α-cristobalite SiO2(101) with 4.9 NH2 per nm², reaction N-H* + SiH2(NEt2)2 → N-SiH2(NEt2)* + HNEt2 (first ligand exchange), 1.63 nm² cell / r2SCAN+rVV10 (remark: this method missed its lab check on barriers; the surface is metastable, as it has a lower form) / E_a (from the adsorbed state) 1.42 eV / transition state energy E_TS referenced to the non-interacting reactants 0.49 eV / reverse barrier, transition-state energy minus that of an intermediate 1.44 eV / overall energy barrier including desorption (largest rise from any state to a subsequent one) 1.42 eV